DFT results

DFT (r2SCAN) gives LaPbO2Br [#107] (biaxial ε_∥ = +1%, (001) plane) a wavenumber of the lowest-lying optical phonon at the Brillouin zone centre (negative if imaginary) of 61.52 cm⁻¹, an average high-frequency dielectric constant of 4.529, a polarization-averaged long-wavelength refractive index of 2.128 and a birefringence (n_e − n_o) of -0.117.